crystal & space group & system & functional & remark & workfunction [eV] \\
\hline
CaInF6 & - & (001) film, about 13 Å thick, with Cl for the outermost F & DFT-LDA & - & 8.38 \\
intermetallic W2Mo9 & C2/m, no. 12 & (0 0 1) facet, thickness t = 10.9 Å & r²SCAN & - & 3.76 \\
intermetallic TaGa2Al & I4/mmm, no. 139 & (1 0 0) facet, thickness t = 15.2 Å & r²SCAN & - & 4.29 \\
YMn2GeSi & I4mm & (100) surface, 3.9 Å film & GGA-PBEsol & - & 4.32 \\
hafnium oxide (Hf4O) & - & thin (010)-oriented layer, film thickness ~14 Å & HSE & - & 3.40 \\
AgZn4 & I4/m & (110) surface, 8.7 Å film & SCAN+rVV10 & - & 4.34 \\
La4ZnAl2 & R-3m & (10-11) surface, 13.4 Å film & r2SCAN+SOC & - & 2.96 \\
intermetallic FeCo2Ni4 & R3m, no. 160 & (11-20) facet, thickness t = 4.9 Å & GGA-PBEsol & - & 4.51 \\
zirconium tantalum carbide (Zr3Ta2C5) & C2/m, no. 12 & (1 0 0) facet, thickness t = 9.3 Å & HSEsol & - & 4.68 \\
iridium palladium telluride (IrPd2Te6) & P-31m, no. 162 & (10-10) facet, thickness t = 18.5 Å & r2SCAN+SOC & - & 4.77 \\
intermetallic TiRh4Al5 & P4/mmm, no. 123 & (1 1 0) facet, thickness t = 8.3 Å & HSE & - & 4.57 \\
intermetallic NbWMo2 & Immm, no. 71 & (1 0 0) facet, thickness t = 11.1 Å & GGA-PBEsol & - & 4.12 \\
intermetallic Ru3Ir2Ni & P3m1, no. 156 & (11-20) facet, thickness t = 5.4 Å & GGA-PBEsol & - & 4.77 \\
intermetallic HfNiGa & P-62m, no. 189 & (10-10) facet, thickness t = 17.6 Å & SG4 & - & 3.94 \\
Pt3S2Se2Te2 & Cm, no. 8 & (0 1 0) facet, thickness t = 7.7 Å & SG4 & - & 4.97 \\
intermetallic CaMgAuIn & - & thin (110)-oriented layer, around 12 Å in thickness, indices relative to the ordered structure's axes, outermost In exchanged for Cd & HSE12s & - & 3.79 \\
intermetallic Mn2Fe3Co2 & - & thin (110)-oriented layer, around 11 Å in thickness, indices relative to the ordered structure's axes, outermost Co exchanged for Ni & GGA-PBEsol & - & 4.74 \\
CrIr2Pd & R-3m & (11-20) surface, 8.0 Å film & r²SCAN & - & 4.68 \\
BaCoSi & P4/nmm & (100) surface, 3.9 Å film & GAM & - & 3.50 \\
ordered Sb2S0.5Te2.5 & - & S_Sb^{×} (site 3 of 4) in a sheet, simulation box of 20 atoms & TASK & doubtful & 4.90 \\
tantalum tungsten tin sulfide (TaW2SnS8) & - & nanosheet & BLYP & - & 5.54 \\
CoGa2Al6 & Immm & (110) surface, 13.5 Å film & GGA-PBEsol & - & 4.23 \\
RhNi3 & Pmmn & (100) surface, 8.2 Å film & GAM & - & 4.82 \\
intermetallic YPtPdIn & - & thin (110)-oriented layer, roughly 12 Å in thickness, outermost In sites occupied by Al & GGA-PBEsol & - & 3.54 \\